At the ωB97X-D3(BJ) level, gaseous Fe(CO)4(NMe3) (name: tetracarbonyl(trimethylamine)iron) shows a θ_max(C–Fe–N) of 180 degrees.